{"compound": "hexagonal diamond elemental tin", "system": "substitutional arsenic dopant (As_{Sn}), 6.25% As", "method": "DFT (LDA)", "D(E) averaged from about 0.4 eV below to about 0.4 eV above E_F [states/eV per atom]": 0.218}
{"compound": "Ta2Si3C5", "space_group": "Cm", "system": "N substituting for C (site 2 of 5), 1 in 15", "method": "DFT-PBE", "D(E) averaged from about 0.4 eV below to about 0.4 eV above E_F [states/eV per atom]": 0.244}
{"compound": "δ-MoN", "space_group": "P63mc", "method": "DFT-PBE", "D(E) averaged from about 0.4 eV below to about 0.4 eV above E_F [states/eV per atom]": 0.399}
{"compound": "rutile-type iridium(IV) oxide", "system": "indium-for-iridium substitution (In_{Ir}), 1 in 8", "method": "DFT-PBEsol", "D(E) averaged from about 0.4 eV below to about 0.4 eV above E_F [states/eV per atom]": 0.472}
{"compound": "cubic Laves phase Pd2Sr", "system": "neutral strontium vacancy (V_{Sr}), 24-atom cell", "method": "DFT-PBE", "D(E) averaged from about 0.4 eV below to about 0.4 eV above E_F [states/eV per atom]": 0.428}
{"compound": "Si3CGe2", "space_group": "#119", "system": "phosphorus-for-carbon substitution (P_{C}), 1 in 5", "method": "DFT-PBEsol", "D(E) averaged from about 0.4 eV below to about 0.4 eV above E_F [states/eV per atom]": 0.157}
{"compound": "VNb2CN2", "space_group": "#139", "system": "neutral carbon vacancy (Vac_{C}), 30-atom cell", "method": "DFT-r2SCAN", "D(E) averaged from about 0.4 eV below to about 0.4 eV above E_F [states/eV per atom]": 0.384}
{"compound": "ordered Hf0.25Zr0.75Si", "space_group": "#6", "method": "rVV10", "D(E) averaged from about 0.4 eV below to about 0.4 eV above E_F [states/eV per atom]": 0.292}
{"compound": "Pd8PI", "space_group": "#81", "system": "tellurium-for-phosphorus substitution (Te_{P}), 1 in 4", "method": "DFT-PBE", "D(E) averaged from about 0.4 eV below to about 0.4 eV above E_F [states/eV per atom]": 0.533}
{"compound": "Ti3C2F", "space_group": "#115", "system": "nitrogen-for-carbon substitution (N_{C}), 1 in 8", "method": "DFT-r2SCAN", "D(E) averaged from about 0.4 eV below to about 0.4 eV above E_F [states/eV per atom]": 0.642}
{"compound": "NiCo2S4", "space_group": "I41/amd", "method": "DFT-PBEsol", "D(E) averaged from about 0.4 eV below to about 0.4 eV above E_F [states/eV per atom]": 0.521}
{"compound": "WNbSSe3", "space_group": "#25", "system": "antimony-for-niobium substitution (Sb_{Nb}) (next to 4 S and 2 Se), 1 in 4", "method": "GFN1-xTB (tight binding)", "remark": "doubtful: it relaxed to a cell whose proportions differ from the given one's by over 8%", "D(E) averaged from about 0.4 eV below to about 0.4 eV above E_F [states/eV per atom]": 0.493}
{"compound": "Mo2WNbS8", "space_group": "#25", "system": "neutral sulfur vacancy (V_{S}) (next to 2 Mo and 1 Nb), 24-atom cell", "method": "PBE+D3(BJ)", "D(E) averaged from about 0.4 eV below to about 0.4 eV above E_F [states/eV per atom]": 0.243}
{"compound": "Ta3CP2", "space_group": "R32", "method": "DFT-PBEsol", "remark": "doubtful", "D(E) averaged from about 0.4 eV below to about 0.4 eV above E_F [states/eV per atom]": 0.552}
{"compound": "Hg2K", "space_group": "#74", "system": "strontium-for-potassium substitution (Sr_{K}), 1 in 8", "method": "DFT-PBEsol", "D(E) averaged from about 0.4 eV below to about 0.4 eV above E_F [states/eV per atom]": 0.497}
{"compound": "ordered Ba0.5Sr0.5NbO3", "space_group": "#225", "method": "DFT-PBEsol", "D(E) averaged from about 0.4 eV below to about 0.4 eV above E_F [states/eV per atom]": 0.239}
{"compound": "Sn2GaPt9", "space_group": "#164", "method": "DFT-PBEsol", "D(E) averaged from about 0.4 eV below to about 0.4 eV above E_F [states/eV per atom]": 0.388, "ΔH_mix relative to Pt3Ga (Pm-3m) and Pt3Sn (Pm-3m) [meV per atom]": -2.470}
{"compound": "Si4C3Ge", "space_group": "#38", "system": "neutral silicon vacancy (V_{Si}) (next to 3 C), 32-atom cell", "method": "DFT-PBE", "D(E) averaged from about 0.4 eV below to about 0.4 eV above E_F [states/eV per atom]": 0.095}
{"compound": "GeSiCSn", "space_group": "#6", "system": "boron-for-carbon substitution (B_{C}) (next to 3 Si and 1 Sn), 16.7% B", "method": "DFT-r2SCAN", "D(E) averaged from about 0.4 eV below to about 0.4 eV above E_F [states/eV per atom]": 0.076}
{"compound": "AlPdY", "space_group": "#157", "method": "LAK", "D(E) averaged from about 0.4 eV below to about 0.4 eV above E_F [states/eV per atom]": 0.621}
{"compound": "cubic trivanadium silicide", "system": "molybdenum-for-vanadium substitution (Mo_{V}), 1 in 24", "method": "DFT-PBEsol", "D(E) averaged from about 0.4 eV below to about 0.4 eV above E_F [states/eV per atom]": 1.214}
{"compound": "AlB2-type VB2", "space_group": "P6/mmm", "method": "revPBE", "D(E) averaged from about 0.4 eV below to about 0.4 eV above E_F [states/eV per atom]": 0.404}
{"compound": "CrMoW2N4", "space_group": "#8", "method": "DFT-PBEsol", "D(E) averaged from about 0.4 eV below to about 0.4 eV above E_F [states/eV per atom]": 0.574, "electron spin polarization in an energy window around E_F [%]": 15.21, "largest atomic spin magnetic moment [μB]": 1.039}
{"compound": "Ga3Y", "space_group": "#194", "system": "neutral gallium vacancy (V_{Ga}), 24-atom cell", "method": "DFT-PBEsol", "D(E) averaged from about 0.4 eV below to about 0.4 eV above E_F [states/eV per atom]": 0.368}
{"compound": "RhIr3O8", "space_group": "Cmmm", "method": "DFT-PBEsol", "D(E) averaged from about 0.4 eV below to about 0.4 eV above E_F [states/eV per atom]": 0.480}
{"compound": "Al12ScMg16", "space_group": "#217", "system": "tin-for-magnesium substitution (Sn_{Mg}) (16-fold site), 1 in 16", "method": "DFT-PBEsol", "D(E) averaged from about 0.4 eV below to about 0.4 eV above E_F [states/eV per atom]": 0.406}
{"compound": "Si7C3Ge4", "space_group": "#44", "system": "gallium-for-silicon substitution (Ga_{Si}) (site 6 of 7), 14.3% Ga", "method": "DFT-PBEsol", "D(E) averaged from about 0.4 eV below to about 0.4 eV above E_F [states/eV per atom]": 0.150}
{"compound": "ordered TiSi0.5Ge0.5", "space_group": "#12", "system": "arsenic-for-silicon substitution (As_{Si}), 12.5% As", "method": "DFT-PBEsol", "D(E) averaged from about 0.4 eV below to about 0.4 eV above E_F [states/eV per atom]": 0.604}
{"compound": "NiPdSi2", "space_group": "#31", "method": "DFT-PBE", "D(E) averaged from about 0.4 eV below to about 0.4 eV above E_F [states/eV per atom]": 0.305}
{"compound": "MoNbS3Se", "space_group": "#156", "system": "chlorine-for-sulfur substitution (Cl_{S}) (site 2 of 6), 16.7% Cl", "method": "PBE+D3(BJ)", "D(E) averaged from about 0.4 eV below to about 0.4 eV above E_F [states/eV per atom]": 0.552}
{"compound": "TaSiC2", "space_group": "#156", "system": "aluminum-for-silicon substitution (Al_{Si}) (site 3 of 3), 1 in 9", "method": "DFT-PBE", "D(E) averaged from about 0.4 eV below to about 0.4 eV above E_F [states/eV per atom]": 0.270}
{"compound": "Al3Pd4Ge", "space_group": "#146", "method": "DFT-PBE", "remark": "doubtful", "D(E) averaged from about 0.4 eV below to about 0.4 eV above E_F [states/eV per atom]": 0.220}